At the SCAN level, the neutral point defect V_As (next to 1 Al and 3 Ga) in AlGa2As3 [P3m1] (24-atom supercell, referenced to the pure elements) (remark: doubtful: it includes the strain energy of another functional's geometry) shows a defect formation energy of 3.66 eV.